DFT results

Formula; Space group; Case; Theory; Result
B₄NAsSb₂; P3m1; -; hybrid DFT (HSE06); density of states within about 0.2 eV of the Fermi level 0.081 states/eV per atom
B19 MoRh; -; -1.2% uniaxial strain along [100]; LAK; "density of states within about 0.2 eV of the Fermi level 0.797 states/eV per atom; mean Fermi velocity 5.105 10⁵ m/s"